Ag6TeSe6 (R-3m) was studied in PBEsol, where its enthalpy of formation equals 0.04 eV per atom.